DFT results

compound; space group; method; result
Mo3Nb2; C2/m; DFT-r2SCAN; "unit-cell parameter a 13.15 angstrom; unit-cell parameter b 4.529 angstrom; c 2.794 angstrom; crystallographic density Dx 9.541 g/cm3; mean NN distance 2.717 angstrom; angle between the a and c axes of the conventional cell 97.92 °"
AlGd3O; P-4m2; DFT-PBEsol; mean atomic volume 21.1 Å³ per atom